| crystal | case | method | remark | result |
|---|---|---|---|---|
| +2 charged peroxide defect (self-trapped holes) in amorphous InGaZnO4 with a low density of 4.75 g cm⁻³ | on atoms up to a few Å from a valence-band-edge O atom initially bound to Zn at 1.87 Å and to In at 2.08 and 2.10 Å | DD-PBE0 | a learned potential made the glass; not checked against measurements, and a related check on crystals missed; one site in one model | transition level below conduction band (+2/0) 2.50 eV; transition level above valence band (+2/0) 1.73 eV |
| amorphous In-Ga-Zn oxide (In:Ga:Zn = 4:2:3) | In atom (with a share of the trapped electrons; neighbours O at 2.09, 2.21, 2.23, 2.35 and 2.44 Å; nearest metal In at 2.84 Å; 2.16 Å from the defect) at an O vacancy (charge 0; the missing O was bonded to 2 In and 2 Zn; nearest metals In at 1.7 Å, In at 2.2 Å, Zn at 2.2 Å, Zn at 2.6 Å and In at 3.4 Å) | DFT-r2SCAN | a learned potential made the glass | gain of s electrons in the atom's sphere (relative to the same atom without the defect) 0.08 |
| amorphous SiO2 film surface with an areal OH density of 4.1/nm² | reaction [C11H19O2]* + Mo(CO)6 → [C11H19O2]Mo(CO)5* + CO at a full inhibitor layer of 2,2,6,6-tetramethyl-3,5-heptanedione (enol) (bound by Hthd + OH* → C11H19O2* + H2O; 1.4 per nm²), less one molecule per cell,, surface cell area 1.45 nm², p = 10 Pa | transition-state theory on rev-vdW-DF2//r2SCAN+rVV10 | not checked against measurements; from a constrained structure, not a true saddle; one patch of a glass that a learned potential made; the slab has a lower form; with estimated vibrations | log10 of the rate constant of the reaction from the adsorbed state in s⁻¹ (250 °C) -14.3 |
| clean Si-Co-Si trilayer-terminated CoSi2(111) | C atom (bonded to 3 H and C; one of 2 alike) of intact adsorbed AlMe2(OiPr), 0.91 nm⁻² coverage | RPBE ΔSCF on r2SCAN+rVV10 geometries | not checked against measurements; at best metastable, as a reacted form is lower | core-level C 1s binding-energy shift (relative to C bonded to 3 H and C in gaseous AlMe2(OiPr), after adding the adsorbate-free surface's work function) -0.50 eV |
| planar-constrained layered hexagonal phase of Al0.67Sc0.33N with 4.17% of the cations replaced by Ti and 4.17% of the anions by C | unstressed, disorder represented by a single Al30Sc16Ti2C2N46 quasirandom cell | r2SCAN+rVV10 | - | volume per cation site 22.03 Å³; c/a ratio 1.251 |
| adsorbed CF2 on a bare monoclinic HfO2 (001) surface | coverage 0.95 per nm², reacted: split into CF (on Hf and O) and F (on Hf), 1 C-F bond opened | r2SCAN+rVV10 | the surface is metastable, as it has a lower form | nonlocal dispersion term of the adsorption energy -0.27 eV |
| amorphous In-Zn oxide (In:Zn = 5:1) | O atom (bonded to 3 In and 1 Zn; 2.96 Å from the defect) at an O vacancy (charge 0; the missing O was bonded to 3 In; nearest metals In at 1.9 Å, In at 2.5 Å, In at 2.5 Å, In at 3.1 Å and In at 3.3 Å) | HSE06 on r2SCAN geometries | such values missed their lab check; a learned potential made the glass; it may ionize in a larger cell; the sign means little, as η is near 1 | quadrupole coupling C_Q of ¹⁷O -3.59 MHz |
| gas-phase dissociative electron attachment e⁻ + InMe2(Me-amd) → InMe2 + Me-amd⁻ | Me-amd: N,N'-dimethylacetamidinato | ωB97M-V//ωB97X-D3(BJ) | not checked against measurements | thermochemical threshold energy at 0 K 1.96 eV |
| single nickel adatom at an A-type step, with its square microfacet, on Co(0001) | - | transition-state theory on r2SCAN+rVV10 with RPBE's prefactor | this method missed its lab check on barriers; the prefactor is assumed, and may be tenfold off | rate per path of descending the step by exchange (25 °C) 3.6e+09 s⁻¹; rate per path of descending the step by exchange (100 °C) 1.4e+10 s⁻¹; rate per path of descending the step by exchange (250 °C) 6.1e+10 s⁻¹ |
| HfO2 on GaN(0001) | O atom (bonded to 5 Hf at 2.14 to 2.74 Å; 3.2 Å into the amorphous HfO2 from the interface at the N face (000-1) of GaN) in a stack | DFT-HSE06 | one small model of the interface | intrinsic-atomic-orbital (IAO) charge of O (ground state) -0.82 e |
| monoclinic Ga2O3 | C(O)-Mg(Ga) pair, lowest formation energy configuration for each q | DFT-r2SCAN | the supercell may bias an open shell's anisotropy; not checked against measurements | slope of the formation energy with tensile biaxial strain in the (001) plane (charge 0) -60 meV/%; slope of the formation energy with tensile strain under uniaxial stress along [100] (charge 0) 25 meV/% |
| Σ9 (110) twist grain boundary in fcc Al | - | DFT-r2SCAN | this method missed its lab check | grain boundary energy 0.739 J/m²; excess volume per area 0.43 Å |